Formula  Symmetry  Method  Electron effective mass [m_e]
CsDyGeBr6  P312, #149  r2SCAN+rVV10  1.80
Na2(O2)Cl  C2/m  r2SCAN meta-GGA  6.20
Fr2Mn3S4  Ibam, #72  r2SCAN+rVV10  3.30
La3NpO4Cl4  P4mm  r2SCAN meta-GGA  3.00
zinc phosphorus trisulfide (Zn2P2S6)  C2/m, #12  r2SCAN+rVV10  0.35
Na3CdIn3Br8  R-3m  r2SCAN+rVV10  0.61
LiAu3TiTe4  P-43m, #215  r2SCAN+rVV10  3.50
Zn2CrTa2O8  P-1  r2SCAN+U  4.40
Na2AcPuO6  P2_1/c, #14  r2SCAN meta-GGA  21.00
CuAlTeS  Cc, #9  r2SCAN meta-GGA  0.32
SrEuH2Br2  P4mm  r2SCAN meta-GGA  0.59
BaAgScTe2Se  Cmcm, #63  r2SCAN+rVV10  0.65
Na2NpTiS4  P2/m, #10  r2SCAN meta-GGA  2.10
LiGdPdSn  F-43m, #216  r2SCAN meta-GGA  0.59
Sr2TbPaP4  P2/m, #10  r2SCAN+rVV10  0.39
silver nitrate (AgNO3)  P2_12_12, #18  r2SCAN meta-GGA  2.40